vdW-DF2 predicts that Sn substituting for In in Mg3Au2In [Pmc21] (1 in 4) (remark: doubtful: it includes the strain energy of another functional's geometry) has a substitution energy of 0.15 eV. TPSS gives Nb_{V} in tetragonal VSiSb [P4/nmm, tetragonal] (1 in every 8 substituted) (remark: doubtful: it includes the strain energy of another functional's geometry) a substitution energy of -0.23 eV. DFT (PBEsol) predicts that Se_{Te} in cubic MoCu3Te4 [P-43m, cubic] (1 in every 16 substituted) has a substitution energy of -0.40 eV. MACE-MPA-0 (machine-learned potential) gives Cu_{Pd} in rhombohedral SrMgPdAg [R3m, rhombohedral] (1 in every 8 substituted) a substitution energy of 1.19 eV. MS-B86bl gives Ru_{Si} in orthorhombic SiS2 (1 in every 16 substituted) (remark: doubtful: it includes the strain energy of another functional's geometry) a substitution energy of 3.13 eV. DFT (PBEsol) gives Re substituting for Ti in LiNbO3-type ZnTiO3 [R3c] (1 in 8) a substitution energy of 5.98 eV. rMS-RPBEl predicts that Pt_{Cu} in cubic CoCuAl [F-43m, cubic] (1 in every 8 substituted) (remark: doubtful: it includes the strain energy of another functional's geometry) has a substitution energy of -3.00 eV. PET-OMat-S (machine-learned potential) gives Au_{Zn} in orthorhombic Cd3ZnO4 [Pmn2_1, orthorhombic] (1 in every 4 substituted) a substitution energy of 4.07 eV. OFR2 predicts that Sb_{Hg} in tetragonal AgHg2AlS4 [I-42m, tetragonal] (1 in every 8 substituted) (remark: doubtful: it includes the strain energy of another functional's geometry) has a substitution energy of 1.65 eV. hybrid DFT (HSE06) predicts that Pb substituting for Ga in MnGaGe [P4/nmm] (1 in 8) has a substitution energy of 0.98 eV. PET-OMat-S (machine-learned potential) predicts that Sr_{Na} in hexagonal NaBeAs [P6_3/mmc, hexagonal] (1 in every 8 substituted) has a substitution energy of -0.88 eV. DFT (PBEsol) predicts that Zr_{Nb} (site 2 of 2) in hexagonal Ta2Nb3CN4 [P-6m2, hexagonal] (1 in every 12 substituted) has a substitution energy of -0.22 eV. MACE-MPA-0+D3(BJ) (machine-learned potential) gives Al_{Ga} (site 3 of 4) in orthorhombic Ga4TeSe3 [Pmn2_1, orthorhombic] (1 in every 16 substituted) a substitution energy of -0.21 eV. hybrid DFT (HSE06) gives Ga substituting for Cd (site 2 of 3) in Cd3Zn2S5 [Cm] (1 in 9) (remark: doubtful: it includes the strain energy of another functional's geometry) a substitution energy of 1.12 eV. r2SCAN+SOC gives S_{Sb} in tetragonal Ga4SnSb2Se [I-42m, tetragonal] (1 in every 8 substituted) (remark: doubtful: it includes the strain energy of another functional's geometry) a substitution energy of -0.02 eV. r2SCAN+rVV10+SOC predicts that Sb_{Ta} (site 1 of 2) in hexagonal Ta3PbS6 [P6_3/mcm, hexagonal] (1 in every 12 substituted) has a substitution energy of 5.01 eV. BEEF-vdW predicts that Pb_{In} in monoclinic Sc4InSe6 [P2_1/m, monoclinic] (1 in every 4 substituted) (remark: doubtful: it includes the strain energy of another functional's geometry) has a substitution energy of 0.07 eV. hybrid DFT (HSE06) predicts that Zr substituting for Sc (next to 5 Cl and 1 Co) in Sc7CoCl12 [R-3] (1 in 14) has a substitution energy of 0.76 eV. DFT (PBEsol) gives I substituting for S (next to 2 Ac, 1 La and 3 Rb) in Rb2AcLaS4 [P2/m] (1 in 16) a substitution energy of 1.47 eV. hybrid DFT (HSE06) gives Sb_{Cr} in tetragonal LaCr2Si2C [P4/mmm, tetragonal] (1 in every 8 substituted) (remark: doubtful: the cell isn't fully relaxed) a substitution energy of -0.76 eV. WC predicts that Al substituting for Co in CoNiSi4 [Pmmn] (1 in 4) (remark: doubtful: it includes the strain energy of another functional's geometry) has a substitution energy of 3.77 eV. DFT (LDA) gives Au_{Se} in beta-InSe [P6_3/mmc, hexagonal] (1 in every 16 substituted) (remark: doubtful: it includes the strain energy of another functional's geometry) a substitution energy of 2.10 eV. PET-OMat-S (machine-learned potential) predicts that P_{Bi} (9-fold site) in tetragonal La7Bi3N2 [I4/mmm, tetragonal] (1 in every 6 substituted) has a substitution energy of -0.05 eV. SOGGA predicts that F_{O} (4-fold site) in monoclinic Rb2Li2ThO4 [C2/m, monoclinic] (1 in every 16 substituted) (remark: doubtful: it includes the strain energy of another functional's geometry) has a substitution energy of 0.87 eV. DFT (PBEsol) predicts that Hf_{Ta} (3-fold site) in Ta3AlC2 MAX phase (1 in every 24 substituted) has a substitution energy of -0.33 eV. hybrid DFT (HSE06) gives Sn_{Pt} in L12 Pt3Al (1 in every 24 substituted) (remark: doubtful: it includes the strain energy of another functional's geometry) a substitution energy of -0.66 eV. PET-OMat-S (machine-learned potential) predicts that Sb_{Te} in tetragonal KTlTe2 [I4/mcm, tetragonal] (1 in every 16 substituted) has a substitution energy of 1.39 eV. DFT (LDA) predicts that Ge_{Al} in rhombohedral V7Al [R-3m, rhombohedral] (1 in every 4 substituted) (remark: doubtful: it includes the strain energy of another functional's geometry) has a substitution energy of -0.37 eV. mBEEF gives Cu substituting for Mn (site 3 of 3) in La2Mn3RhP4 [P-4m2] (1 in 9) (remark: doubtful: it includes the strain energy of another functional's geometry) a substitution energy of -2.75 eV. DFT (PBEsol) gives Hf substituting for Mn (next to 4 Co and 4 Mn) in Mn2CoAl [F-43m] (1 in 16) (remark: doubtful) a substitution energy of 0.25 eV. DFT (r2SCAN) predicts that Sb substituting for Cu in Pt2CuAl [P4/mmm] (1 in 8) has a substitution energy of 1.65 eV. DFT (LDA) predicts that Br substituting for S (next to 2 Sn and 1 Zr) in ZrSn3S4Se4 [C2/m] (1 in 8) (remark: doubtful: it includes the strain energy of another functional's geometry) has a substitution energy of -0.89 eV.